Formula; Symmetry; Theory; Bulk modulus [GPa]
tetragonal Pt₅AlP; No. 123; r2SCAN meta-GGA; 241